Within DFT (r2SCAN), Ac2Fe3CoSi4 (P-4m2) is found to have a DOS(EF) of 0.52 per eV per atom.

VPd2Pt4 (C2/m) was studied in DFT (r2SCAN), where its DOS(EF) equals 0.91 per eV per atom.

Within DFT (r2SCAN), Ta6Nb5Rh (Immm) is found to have a DOS(EF) of 0.93 per eV per atom.

YNiP2 (I-4m2) was studied in DFT (r2SCAN), where its DOS(EF) equals 0.31 per eV per atom.